- TiSn2SiO8 (space group P3m1, no. 156): GGA-PBEsol (remark: doubtful: the cell and its end members may not have kept one structure) ΔH_mix relative to TiSi3O8 (P3m1) and TiSn3O8 (P3m1) 8.131 meV atom⁻¹